First-principles data

amorphous In-Zn oxide (In:Zn = 5:1), In atom (neighbours O at 2.12, 2.17, 2.18, 2.22 and 2.38 Å; H at 1.95 Å; nearest metal In at 3.06 Å; 1.92 Å from the defect) at an O vacancy holding one H (charge +1; as H on metal; the missing O was bonded to 3 In; nearest metals In at 1.9 Å, In at 2.0 Å, In at 2.1 Å, In at 3.6 Å and In at 3.7 Å) by HSE06 on r2SCAN geometries (remark: such values missed their lab check, which had only other elements; a learned potential made the glass) => nuclear quadrupole interaction constant C_Q(¹¹⁵In) 184 MHz, EFG asymmetry parameter η 0.20
Sn in place of one Ti atom 4.2 Å below the Si-terminated C49-TiSi2(021) surface, axes a < c < b by rev-vdW-DF2 (remark: the real surface would probably be partly covered by its own adatoms) => vertical offset of Sn above the highest atoms of the clean substrate -3.88 Å, off-centre displacement of the tin atom 0.33 Å, closest tin–silicon contact distance 2.62 Å, closest tin–titanium contact distance 3.12 Å, net charge on tin (Bader partitioning) 0.38 e, maximum relaxation distance of any host atom 0.27 Å
hydroxylated monoclinic HfO2(-111), with 2.3 terminal OH and 2.3 bridging OH per nm², band of the Si-O stretch of O bonded to Hf and Si (one mode per cell) at the reacting site after the step O-H* + SiMe3Cl → O-SiMe3* + HCl, 1.3 nm² cell by rev-vdW-DF2 (remark: such values missed their lab check in r2SCAN+rVV10; the product may have lower forms) => harmonic frequency 919 1/cm
pristine (110) face of NiAl, ordered monolayer of the alkyne C10H18 (R-C≡CH → RCC* + ½ H2, R = octyl), 4.33 molecules per nm², 1 per cell by BEEF-vdW on rev-vdW-DF2 geometries (remark: this kind of calculation missed its lab check; such changes were mostly too negative) => work-function modification Δϕ due to the coating -1.31 eV
hydroxylated wurtzite ZnO(101̄0) (OH_t 3.0 nm⁻², OH_br 3.0 nm⁻², H₂O 3.0 nm⁻²), C atom (in C2H3O2; bonded to 2 O and C) of reacted acetic acid (split into C2H3O2 (on Zn) and H (on O)), coverage 0.75 per nm² by r2SCAN on r2SCAN+rVV10 geometries (remark: other products may be lower) => ground-state partial charge on C from Bader analysis 1.67 e
Ru(0001), with a quarter layer of O in hcp hollows (2×2), C atom (bonded to 3 H and O; one of 3 alike) of intact adsorbed Si(nPr)(OMe)3, coverage 0.57 per nm² by r2SCAN+rVV10 => bond distance R(C–H) 1.09 Å, bond distance R(C–O) 1.46 Å, z − z(top heavy atom of the adsorbate-free surface) 1.9 Å
gaseous CdI2, name: cadmium diiodide by G0W0@ωB97X-D3(BJ)//ωB97X-D3(BJ) => binding energy of occupied level 1, counted from the highest, with levels of like energy grouped 9.8 eV
zinc-blende CdS in F-43m, interstitial Pd by r2SCAN meta-GGA => Q_Bader(Pd), q = +2 0.26 e, Q_Bader(Pd), q = +1 0.13 e, Q_Bader(Pd), q = 0 -0.10 e
monoclinic ZrO₂ in No. 14, complex formed by lanthanum incorporated on the zirconium sublattice and chlorine incorporated on the oxygen sublattice, charge +1, spin 1/2, on the O site with 3 Zr at a mean 2.09 Å, about C1 symmetry, nucleus: O with 4 Zr at 2.17 to 2.28 Å, 2.8 Å from the atom with the most spin by r2SCAN on HSE06 geometries (remark: this charge is never the stable one; in a test radical the isotropic part was over 25% off the all-electron value) => ¹⁷O hyperfine coupling (Axx + Ayy + Azz)/3 -6.48 MHz, anisotropic ¹⁷O hyperfine coupling constant b (A∥ = a + 2b) -5.11 MHz
4H-SiC, complex formed by magnesium incorporated on the silicon sublattice and boron incorporated on the carbon sublattice, 4H polytype, charge -2, spin 1/2, on the quasi-cubic site of C and the quasi-cubic site of Si, about C3v symmetry, nucleus: Si with 4 C at 1.89 to 1.91 Å, 2.89 Å from the atom with the most spin by PBEsol on HSE06 geometries => local spin population from Voronoi analysis 0.007 electrons
rhombohedral perovskite LaAlO₃, magnesium incorporated on the aluminum sublattice, net spin 2 μB at charge +1 and 1 μB at charge 0 by HISS (remark: from an extrapolated curve; such values missed their lab check) => relaxation energy in charge state +1, from the equilibrium geometry of charge state 0 1.09 eV, mean number of phonons emitted (Huang–Rhys factor) on relaxing in charge state +1 from the charge 0 geometry 30
amorphous In-Ga oxide (In:Ga = 3:1), metal with a share of the trapped electrons at an O vacancy holding one H (charge -1; with two electrons trapped on metals) by HSE06 ΔSCF on r2SCAN geometries (remark: not checked against measurements; a learned potential made the glass; most sites may ionize in a larger cell; some sites aren't minima in HSE06; some sites include a lasting rearrangement of the glass; most sites are probably less stable than at charge +1) => site-to-site variation (1σ) in the Ga 2p core-level shift across the 8 sites where the atom in question is Ga 0.29 eV, site-to-site variation (1σ) in the In 3d core-level shift across the 25 sites where the atom in question is In 0.26 eV
elementary step MoF₅(ads) + Si(ads) → MoF₄(ads) + SiF(ads) on the Si-terminated (110) surface of Mo₅Si₃ by harmonic transition-state theory on r2SCAN+rVV10//rev-vdW-DF2 (remark: the same calculation in rev-vdW-DF2 missed its lab check on barriers; a much lower path may exist) => log10 of the forward rate coefficient in s⁻¹ per surface site at 200 °C, for unit coverages of the reactants -2.7, log10 of the forward rate coefficient in s⁻¹ per surface site at 300 °C, for unit coverages of the reactants 0.2, log10 of the forward rate coefficient in s⁻¹ per surface site at 400 °C, for unit coverages of the reactants 2.2, lg(k_rev/s⁻¹) at 300 °C, site-normalised, unit coverages -5.6
V_Ga near the Si₃N₄/Al₀.₂₅Ga₀.₇₅N interface on the polar faces of Al₀.₂₅Ga₀.₇₅N, 5.8 Å into the Al0.25Ga0.75N from interface 1, the metal face, (0001), of Al0.25Ga0.75N against Si3N4, at a site bonded to 4 N by TASK (remark: one site in one model; the same calculation in HSE06 missed its lab check) => effective Hubbard correlation energy U of the defect at charge -1 0.42 eV, effective Hubbard correlation energy U of the defect at charge -2 0.50 eV
O vacancy close to the o-Hf₀.₅Zr₀.₅O₂(100)/a-Al₂O₃ heterointerface, 0.1 Å into the amorphous Al2O3 from interface 2, at a site bonded to 2 Al + 1 Hf + 1 Zr by r2SCAN meta-GGA (remark: one site in one model; the same calculation in HSE06 missed its lab check) => effective Hubbard correlation energy U of the defect at charge 0 0.77 eV
hexagonal hafnium boride (HfB₂) in No. 191, lanthanum incorporated on the hafnium sublattice by RPBE on r2SCAN geometries (remark: not checked against measurements; may not be converged with the cell's size) => dissolution energy of La with elemental bulk La and Hf as reference states 4.28 eV